Calculated properties

Within r²SCAN+rVV10, the (11-20) surface of Be6NiZn [R-3m] (7.3 Å film) is found to have a surface energy σ of 1.96 J/m^2.
A Sn-for-Si substitution (Sn$_{\mathrm{Si}}$) in hexagonal Si$_3$Ti$_5$ (1 out of 12) was studied in r²SCAN+rVV10, where its ΔE$_{sub}$ equals 1.44 eV.
A Zr-for-Hf substitution (Zr$_{\mathrm{Hf}}$) in HfNiSi$_2$Ti [No. 119] (1 out of 5) was studied in DFT (r2SCAN), where its ΔE$_{sub}$ equals -0.36 eV.
A (001)-oriented surface of CrF$_6$La [No. 225] (film thickness 8.4 Å) was studied in PBEsol+DMFT, where its maximum dynamically screened moment of a d shell in the paramagnetic state equals 2.924 Bohr magnetons and its maximum instantaneous local moment of a d shell equals 3.008 Bohr magnetons.
SrRh2O6 [P-31m] was studied in MACE-MPA-0 (machine-learned potential), where its bulk modulus equals 81 GPa.
Within PET-OMAD-S (machine-learned potential), MgHgTe2 [I-42d] is found to have a lowest q = 0 optical phonon frequency ν$_{opt}$ (minus sign if imaginary) of 12.73 cm^-1.
An Al-for-Ge substitution (Al$_{\mathrm{Ge}}$) in GeSi$_6$ [No. 166] (1 out of 8) was studied in DFT (r2SCAN) (remark: doubtful), where its total spin magnetic moment of the cell equals 0.481 Bohr magnetons and its maximum local spin moment equals 0.047 Bohr magnetons.
Within DFT (r2SCAN), a (100)-oriented surface of SbSiV [No. 129] (film thickness 7.0 Å) is found to have a mean distance to the closest neighbouring atom of 2.558 Å, a slab thickness between the outermost nuclei of 5.535 Å and a minimum atomic pair distance r$_{min}$ of 2.453 Å.
A neutral O vacancy (3-fold site) in CeC3O6H3 [R3m] (26-atom cell, from the pure elements) was studied in DFT (r2SCAN) (remark: doubtful: it includes the strain energy of another functional's geometry), where its formation energy equals 5.08 eV.
A (100)-oriented surface of BaLaSi$_2$ [No. 63] (film thickness 9.1 Å) was studied in r²SCAN+rVV10, where its average DOS within approximately ±0.2 eV of the Fermi level equals 0.723 states/eV per atom.
Within PET-MAD-S 1.6 (machine-learned potential), Ta2Ru3 [I4/mmm] is found to have a ΔE$_f$ of -0.36 eV atom⁻¹.
Within optB86b-vdW, VCuGa2 [P4/mmm] is found to have an average DOS within approximately ±0.4 eV of the Fermi level of 0.427 states/eV per atom.
Neutral antisite Pd on the Y sublattice (Pd$_{\mathrm{Y}}$) in Al$_3$In$_2$PdY$_3$ [No. 157] (supercell size: 27 atoms, reference: pure elements) was studied in PET-OMat-S (machine-learned potential), where its formation energy equals 1.57 eV.
Within HSE12, the (100) surface of LaIrRhSnP [P4/nmm] (6.2 Å film) is found to have an average DOS within approximately ±0.2 eV of the Fermi level of 0.294 states/eV per atom.
Within DFT (r2SCAN), a Sn-for-Ru substitution (Sn$_{\mathrm{Ru}}$) in B2 AlRu [No. 221] (1 out of 16) is found to have a ΔE$_{sub}$ of 1.18 eV.
Within optB88-vdW, a neutral Ba vacancy (V$_{\mathrm{Ba}}$) (site 1 of 2) in Ba$_3$NiO$_9$Ru$_2$ [No. 164] (supercell of 30 atoms) (remark: not the ground state; doubtful: the moment doesn't fit the electron count, so bands are partly filled on this k-mesh) is found to have a total spin magnetic moment of the cell of 2.445 Bohr magnetons and a maximum local spin moment of 0.912 Bohr magnetons.